Computed values

Compound, Symmetry, Theory, Result
Ta2V3Fe, "P6_3/mmc, No. 194", r²SCAN, largest site-resolved magnetic moment 1.63 μB; volume magnetization μ_0M 0.12 T; abs(P(E_F)) 33 %; energetic preference for ferromagnetism over the lowest-lying alternative ordering 24 meV per magnetic atom
La3I5, C2/m, r2SCAN+rVV10, largest site-resolved magnetic moment 0.13 μB; volume magnetization μ_0M 0.02 T; abs(P(E_F)) 22 %